Computed values

At the M08-HX level, Rb4Te3Se (Pm) shows a calculated E_g of 3.9 eV.

According to DD-r2SCANH, C6H14O5 (C2) (at 4.5 GPa) has a calculated E_g of 9.9 eV.

According to DFT (LDA), cubic Cr₃Ge (Fm-3m) has a calculated E_g of 0.0 eV. As measured, Cr3Ge (A15, Pm-3n) has a band gap of 0 eV (a metal, no gap).

At the DFT-HSE06 level, orthorhombic Zr₃MgO (Cmcm) shows a calculated E_g of 0.0 eV.